compound  symmetry  system  theory  result
AgCuIn2S4  I-42m  +3.38% [001]/[110] shear strain  HSE  onset energy of strong light absorption (abs. coeff. 10/μm) 2.934 eV; reflectance R at λ = 589 nm 19.30 %; index of refraction at 589 nm 2.549; Im(ñ) at 589 nm 0.199; index of refraction at 193 nm 2.450; Im(ñ) at 193 nm 1.282
SrPdNiGa5  Imm2  +2.25% shear strain between [100] and [001]  GGA-PBEsol  DOS within ~0.2 eV of EF 0.297 states/eV per atom; strain energy 1.067 meV per atom; shear stress component 0.871 GPa